Calculated properties

formula, space group, case, functional, lattice parameter a [Å], c-axis lattice parameter [Å], mean dopant-site bond length (CN = 6) [Å], relative change in mean atomic volume [%]
La₂ZnVO₆, "R3̄, No. 148", "indium on the zinc site, 1 of 4 replaced", DFT-r2SCAN, 5.628, 13.44, 2.126, 2.129